[r2SCAN] MgBeO2 (space group Pna21): average Bader charge of Mg = 1.73 e, average Bader charge of Be = 1.76 e, average Bader charge of O = -1.74 e
[r2SCAN] HfRaSi3O9 (space group P-6c2): formation energy per atom = -3.30 eV/atom